DFT results

According to r2SCANh, TiSn7O16 (Immm) has a magnetization M of 0.00 μB/atom.